First-principles data

Crystal; Space group; System; Functional; Directionally averaged tensile surface stress [N/m]
(101̄4) rhombohedral Cu₄SrAs₂ surface; No. 166; Cu termination above Cu and SrAs₂; r2SCAN meta-GGA; 0.5
B2SeS2; I41md; (110) surface, ending in BS over Se; r2SCAN meta-GGA; -0.9